{"formula": "water-induced Si–Cl bond scission in the Si(SiH3)3–Cl cluster model of post-halogen-etch Si in aqueous media", "case": "associative mechanism, in pure water, 2 extra water molecules treated explicitly", "xc": "DLPNO-CCSD(T)/CBS//B3LYP-D4 plus ωB97M-V/SMD solvation", "remark": "this method missed its lab check", "relative Gibbs energy of the pre-reactive complex (25 °C, separated reactants as zero) [kJ mol⁻¹]": 29.1, "G(adduct intermediate) − G(separated reactants) at 25 °C [kJ mol⁻¹]": 29.9, "ΔG_TS2 (Si-Cl breaking + H transfer, T = 25 °C, relative to the free reactants) [kJ mol⁻¹]": 48.1, "Gibbs free energy of the product complex relative to the separated reactants at 25 °C [kJ mol⁻¹]": 35.7}
{"formula": "aqueous cleavage of the Si-O bond of Si(C(CH3)3)(CH3)2-OSiH3 (a cluster model of a silylated oxide or low-k film) by acid hydrolysis with H3O⁺", "case": "1 M etchant, +3 explicit H2O, direct reaction, no adduct formed", "xc": "ωB97M-V/C-PCM//B3LYP-D4", "remark": "this method missed its lab check; probably too high, as the hydronium must stay beside the bond", "relative Gibbs energy of the pre-reactive complex (25 °C, separated reactants as zero) [kJ mol⁻¹]": 41.5, "free energy of the activated complex relative to the isolated reactants, new Si-O bond forming as an old Si-O bond breaks with H transfer, 25 °C [kJ mol⁻¹]": 112.4, "Gibbs free energy of the product complex relative to the separated reactants at 25 °C [kJ mol⁻¹]": 58.7}
{"formula": "Si-Si cleavage step of SiGe etching by aqueous HF (modeled with the SiF3-Si(SiH3)(GeH3)2 cluster)", "case": "3 extra explicit H2O, [etchant] = 1 M, associative pathway", "xc": "ωB97M-V/SMD//B3LYP-D4", "remark": "this method missed its lab check", "relative Gibbs energy of the pre-reactive complex (25 °C, separated reactants as zero) [kJ mol⁻¹]": 27.4, "ΔG of the first intermediate (adduct) vs. separated reactants at 25 °C [kJ mol⁻¹]": 6.8, "Gibbs free energy of TS2 (Si–Si bond cleavage) relative to the separated reactants at 25 °C [kJ mol⁻¹]": 83.3, "Gibbs free energy of the second intermediate (bond cleaved, new group on the central atom) relative to the separated reactants at 25 °C [kJ mol⁻¹]": 71.2, "ΔG‡ of TS3 for Si–O formation with H transfer at 25 °C, measured from the separated reactants [kJ mol⁻¹]": 71.7, "Gibbs free energy of the product complex relative to the separated reactants at 25 °C [kJ mol⁻¹]": -83.6}
{"formula": "hydrolysis of the In–As bond in the InAs cluster model In(OH)2(H2O)-AsH2 by H2O in aqueous solution", "case": "1 extra explicit H2O, pure water, hydrolysis", "xc": "DLPNO-CCSD(T)/CBS//B3LYP-D4 plus ωB97M-V/SMD solvation", "remark": "this method missed its lab check; includes the metal's uptake of water; the metal may hold too few waters", "relative Gibbs energy of the pre-reactive complex (25 °C, separated reactants as zero) [kJ mol⁻¹]": 5.6, "G(TS1) − G(separated reactants), 3 H transfers, 25 °C [kJ mol⁻¹]": 113.8, "ΔG(intermediate) vs. separated reactants (bond intact, no new ligand on the metal except H2O, 25 °C) [kJ mol⁻¹]": 54.1, "free energy of the second transition state (In–As bond breaking) relative to the isolated reactants at 25 °C [kJ mol⁻¹]": 62.7}
{"formula": "the aqueous cleavage of the Ge-Ge bond of GeH(GeH3)2-GeH3 (a cluster model of germanium) by NH2O⁻", "case": "3 further explicit waters, etchant at 1 mol/L, direct path with no adduct", "xc": "LC-ωPBE-D3(BJ)/SMD//B3LYP-D4", "remark": "this method missed its lab check", "relative Gibbs energy of the pre-reactive complex (25 °C, separated reactants as zero) [kJ mol⁻¹]": 23.8, "ΔG of the intermediate vs. separated reactants (bond broken, new group bound to the center, 25 °C) [kJ mol⁻¹]": 98.8, "G(TS2) − G(separated reactants) for H transfer at 25 °C [kJ mol⁻¹]": 136.5, "Gibbs free energy of the product complex relative to the separated reactants at 25 °C [kJ mol⁻¹]": 53.4}
{"formula": "wet-etch step in which the Ge-O bond of the SiGe oxide model Ge(OH)3-OSiH3 is acid-hydrolyzed with aqueous H3O⁺", "case": "1 extra explicit H2O, 1 M etchant, associative mechanism", "xc": "DLPNO-CCSD(T)/CBS//B3LYP-D4 plus ωB97M-V/SMD solvation", "remark": "this method missed its lab check; with so few waters the separated reactants lie too high, so the etchant seems too reactive", "relative Gibbs energy of the pre-reactive complex (25 °C, separated reactants as zero) [kJ mol⁻¹]": 25.6, "ΔG of the first intermediate (adduct) vs. separated reactants at 25 °C [kJ mol⁻¹]": 65.0, "ΔG(IM2) relative to isolated reactants (adduct, T = 25 °C) [kJ mol⁻¹]": 48.0, "Gibbs energy ΔG at 25 °C of transition state 3 (germanium–oxygen bond cleavage accompanied by hydrogen transfer) referenced to infinitely separated reactants [kJ mol⁻¹]": 55.0, "Gibbs free energy of the product complex relative to the separated reactants at 25 °C [kJ mol⁻¹]": 40.0}
{"formula": "aqueous-phase In–O bond scission in the In2O3 cluster model In(OH)2(H2O)-OIn(OH)2(H2O) by HO2⁻ without O–O cleavage in the anion", "case": "with 3 extra explicit water molecules and 1 M etchant, route where the new group first attaches to the metal", "xc": "r2SCAN-D4/SMD//B3LYP-D4", "remark": "this method missed its lab check; includes the metal's uptake of water; the metal may hold too few waters; forms with a further bridge, which can be much lower, were left out", "relative Gibbs energy of the pre-reactive complex (25 °C, separated reactants as zero) [kJ mol⁻¹]": -91.1, "activation free energy from the separated reactants to the first transition state (In–O bond formation) at 25 °C [kJ mol⁻¹]": -71.5, "free energy of intermediate 1 (bond not yet cleaved, new ligand other than water bound to the metal) at 25 °C with respect to the separated reactants [kJ mol⁻¹]": -80.9, "ΔG‡ for In-O bond cleavage via TS3 measured from the separated reactants at 25 °C [kJ mol⁻¹]": -58.2, "Gibbs free energy of the product complex relative to the separated reactants at 25 °C [kJ mol⁻¹]": -61.8}
{"formula": "the aqueous cleavage of the Si-N bond of Si(NHSiH3)(OH)2-NHSiH3 (a cluster model of silicon nitride) by HF2⁻ with NH4⁺", "case": "3 further explicit waters, etchant at 1 mol/L, its parts already together, associative path", "xc": "PBE0-D3(BJ)/SMD//B3LYP-D4", "remark": "this method missed its lab check", "relative Gibbs energy of the pre-reactive complex (25 °C, separated reactants as zero) [kJ mol⁻¹]": 12.1, "activation free energy from the separated reactants to the first transition state (Si–F bond formation) at 25 °C [kJ mol⁻¹]": 50.9, "ΔG of the first intermediate (adduct) vs. separated reactants at 25 °C [kJ mol⁻¹]": 34.2, "G(TS2) − G(separated reactants) for H transfer at 25 °C [kJ mol⁻¹]": 43.0, "ΔG(IM2) relative to isolated reactants (adduct, T = 25 °C) [kJ mol⁻¹]": 2.7, "ΔG‡ for Si-N bond cleavage via TS3 measured from the separated reactants at 25 °C [kJ mol⁻¹]": 12.2}
{"formula": "aqueous cleavage of the Ti-N bond of Ti(OOH)(OH)2-NHTi(OH)3 (a cluster model of titanium nitride in peroxide) by HO2⁻ (keeping its O-O bond)", "case": "with 3 extra explicit water molecules and 1 M etchant, route where the new group first attaches to the metal", "xc": "r2SCAN-D4/SMD//B3LYP-D4", "remark": "this method missed its lab check; includes the metal's uptake of water; the metal may hold too few waters; forms with a further bridge, which can be much lower, were left out", "relative Gibbs energy of the pre-reactive complex (25 °C, separated reactants as zero) [kJ mol⁻¹]": -49.2, "G(TS2) − G(separated reactants) for H transfer at 25 °C [kJ mol⁻¹]": -29.4, "free energy of intermediate 2, with the bond unbroken and a new non-aqua ligand on the metal centre, relative to the isolated reactants at 25 °C [kJ mol⁻¹]": -75.9, "ΔG of INT3 vs. separated reactants (bond intact, new ligand other than H2O on the metal, 25 °C) [kJ mol⁻¹]": -64.2, "G(TS3, H transfer) − G(isolated reactants) at 25 °C [kJ mol⁻¹]": -74.1}
{"formula": "aqueous Si–Si hydrolysis of the silicon model cluster SiH(SiH3)2–SiH3", "case": "neat H₂O, direct path not via an adduct, 2 added explicit H₂O", "xc": "r2SCAN-D4/SMD//B3LYP-D4", "remark": "this method missed its lab check", "relative Gibbs energy of the pre-reactive complex (25 °C, separated reactants as zero) [kJ mol⁻¹]": 23.2, "Gibbs free energy of the TS relative to separated reactants, Si-O formation with Si-Si cleavage and H transfer, at 25 °C [kJ mol⁻¹]": 146.0, "Gibbs free energy of the product complex relative to the separated reactants at 25 °C [kJ mol⁻¹]": -24.2}
{"formula": "aqueous cleavage of the Ge-Ge bond of Ge(OH)2-Ge on an edge of a ten-atom cage cut from germanium and capped with H, as on a (100) face (a cluster model of germanium) by water", "case": "neat H₂O, direct path not via an adduct, 3 added explicit H₂O", "xc": "r2SCAN-D4/SMD//B3LYP-D4", "remark": "this method missed its lab check", "relative Gibbs energy of the pre-reactive complex (25 °C, separated reactants as zero) [kJ mol⁻¹]": 3.2, "ΔG of the intermediate vs. separated reactants (bond broken, new group bound to the center, 25 °C) [kJ mol⁻¹]": 109.7, "G(TS2) − G(separated reactants) for H transfer at 25 °C [kJ mol⁻¹]": 105.6, "Gibbs free energy of the product complex relative to the separated reactants at 25 °C [kJ mol⁻¹]": 22.2}
{"formula": "OH⁻-mediated Ge–Si bond breaking with N(CH3)4⁺ participation in the SiGe model compound GeH(SiH3)2-SiH3 in water", "case": "with 3 extra waters treated explicitly, 1 mol L⁻¹ preassembled etchant, direct pathway involving no adduct", "xc": "ωB97M-V/SMD//B3LYP-D4", "remark": "this method missed its lab check", "relative Gibbs energy of the pre-reactive complex (25 °C, separated reactants as zero) [kJ mol⁻¹]": 27.4, "Gibbs free energy of the first transition state (Ge–O formation, Ge–Si cleavage and H transfer) relative to the separated reactants at 25 °C [kJ mol⁻¹]": 108.5, "ΔG of the intermediate vs. separated reactants (bond broken, new group bound to the center, 25 °C) [kJ mol⁻¹]": 107.3, "G(TS2) − G(separated reactants) for H transfer at 25 °C [kJ mol⁻¹]": 119.3, "Gibbs free energy of the product complex relative to the separated reactants at 25 °C [kJ mol⁻¹]": 29.4}
{"formula": "the aqueous oxidation of the Ge-Si bond of GeH(OH)2-SiH3 (a cluster model of SiGe) by H2O2 with HCl", "case": "3 further explicit waters, etchant at 1 mol/L, its parts already together, multistep oxidation", "xc": "LC-ωPBE-D3(BJ)/SMD//B3LYP-D4", "remark": "this method missed its lab check", "relative Gibbs energy of the pre-reactive complex (25 °C, separated reactants as zero) [kJ mol⁻¹]": 11.0, "G_rel of the first intermediate (uncleaved bond) at 25 °C, referenced to the free reactants [kJ mol⁻¹]": 66.6, "free energy of INT2 (bond broken, no replacement group bound) with respect to the isolated reactants at 25 °C [kJ mol⁻¹]": 62.4, "free energy of the third transition state (3 hydrogen transfers) relative to the isolated reactants at 25 °C [kJ mol⁻¹]": 66.4, "relative free energy of intermediate 3 with respect to the isolated reactants (bond broken and not replaced, at 25 °C) [kJ mol⁻¹]": 25.3, "Gibbs energy of the fourth transition state relative to the separated reactants (Ge-O forms, O-O breaks and 2 H transfers, 25 °C) [kJ/mol]": 97.5}
{"formula": "the aqueous cleavage of the Ge-Si bond of Ge(OH)2-Si on an edge of a ten-atom cage cut from silicon and capped with H, as on a (100) face, with Si elsewhere (a cluster model of SiGe) by OH⁻", "case": "3 further explicit waters, etchant at 1 mol/L, associative path", "xc": "ωB97M-V/C-PCM//B3LYP-D4", "remark": "this method missed its lab check", "relative Gibbs energy of the pre-reactive complex (25 °C, separated reactants as zero) [kJ mol⁻¹]": -1.3, "activation free energy from the separated reactants to the first transition state (Ge–O bond formation) at 25 °C [kJ mol⁻¹]": 30.3, "ΔG of the first intermediate (adduct) vs. separated reactants at 25 °C [kJ mol⁻¹]": 12.7, "Gibbs free energy of the second intermediate (bond cleaved, new group on the central atom) relative to the separated reactants at 25 °C [kJ mol⁻¹]": 33.9, "G(TS3, H transfer) − G(isolated reactants) at 25 °C [kJ mol⁻¹]": 59.2, "Gibbs free energy of the product complex relative to the separated reactants at 25 °C [kJ mol⁻¹]": 4.9}
{"formula": "aqueous oxidation of the Si-P bond of SiH2(OH)-PH2 (a cluster model of phosphorus-doped silicon) by peracetic acid with HF", "case": "+3 explicit H2O, [preassociated etchant] = 1 M, stepwise oxidation", "xc": "ωB97M-V/C-PCM//B3LYP-D4", "remark": "this method missed its lab check", "relative Gibbs energy of the pre-reactive complex (25 °C, separated reactants as zero) [kJ mol⁻¹]": 35.4, "G(adduct intermediate) − G(separated reactants) at 25 °C [kJ mol⁻¹]": 66.5, "Gibbs free energy of TS2 relative to the free reactants at 25 °C (P–O forms, Si–P breaks, O–O breaks and 2 H transfers) [kJ mol⁻¹]": 95.8, "Gibbs free energy of the product complex relative to the separated reactants at 25 °C [kJ mol⁻¹]": -417.3}
{"formula": "aqueous-phase hydrolysis of the Si-O linkage by H3O⁺ in the SiF3-OSi(OH)3 cluster representing SiO2", "case": "no additional explicit waters, 1 M etchant, associative pathway", "xc": "DLPNO-CCSD(T)/CBS//B3LYP-D4 plus ωB97M-V/SMD solvation", "remark": "this method missed its lab check; with so few waters the separated reactants lie too high, so the etchant seems too reactive", "relative Gibbs energy of the pre-reactive complex (25 °C, separated reactants as zero) [kJ mol⁻¹]": 9.8, "Gibbs free energy of the first transition state (Si-O bond formation and H transfer) relative to the separated reactants at 25 °C [kJ mol⁻¹]": 117.0, "G(adduct intermediate) − G(separated reactants) at 25 °C [kJ mol⁻¹]": 75.3, "ΔG_TS2 (Si-O breaking + H transfer, T = 25 °C, relative to the free reactants) [kJ mol⁻¹]": 87.4, "Gibbs free energy of the product complex relative to the separated reactants at 25 °C [kJ mol⁻¹]": 57.7}
{"formula": "reaction of H3O⁺(aq) with the low-k SiOCH model cluster Si(CH3)(OH)2-OSiH3 that hydrolyzes the Si–O bond", "case": "2 extra explicit H2O, [etchant] = 1 M, associative pathway", "xc": "DLPNO-CCSD(T)/CBS//B3LYP-D4 plus ωB97M-V/SMD solvation", "remark": "this method missed its lab check; probably too high, as the hydronium must stay beside the bond", "relative Gibbs energy of the pre-reactive complex (25 °C, separated reactants as zero) [kJ mol⁻¹]": 25.3, "Gibbs free energy of the first transition state (Si-O bond formation and H transfer) relative to the separated reactants at 25 °C [kJ mol⁻¹]": 82.6, "G(adduct intermediate) − G(separated reactants) at 25 °C [kJ mol⁻¹]": 75.6, "ΔG_TS2 (Si-O breaking + H transfer, T = 25 °C, relative to the free reactants) [kJ mol⁻¹]": 92.3, "Gibbs free energy of the product complex relative to the separated reactants at 25 °C [kJ mol⁻¹]": 48.5}
{"formula": "wet-etch step in which H3PO4 in water breaks the Ta-O bond of the Ta2O5 cluster model TaO(OH)2-OTaO(OH)2", "case": "with 4 extra explicit water molecules and 1 M etchant, route where the new group first attaches to the metal", "xc": "LC-ωPBE-D3(BJ)/SMD//B3LYP-D4", "remark": "this method missed its lab check; includes the metal's uptake of water; the metal may hold too few waters; forms with a further bridge, which can be much lower, were left out", "relative Gibbs energy of the pre-reactive complex (25 °C, separated reactants as zero) [kJ mol⁻¹]": -120.2, "activation free energy from the separated reactants to the first transition state (Ta–O bond formation) at 25 °C [kJ mol⁻¹]": -78.0, "free energy of intermediate 1 (bond not yet cleaved, new ligand other than water bound to the metal) at 25 °C with respect to the separated reactants [kJ mol⁻¹]": -132.4, "ΔG(separated reactants → transition state 2) for forming the Ta–O bond at 25 °C [kJ mol⁻¹]": -95.4, "free energy of intermediate 2, with the bond unbroken and a new non-aqua ligand on the metal centre, relative to the isolated reactants at 25 °C [kJ mol⁻¹]": -121.0, "G(TS3, H transfer) − G(isolated reactants) at 25 °C [kJ mol⁻¹]": -91.4}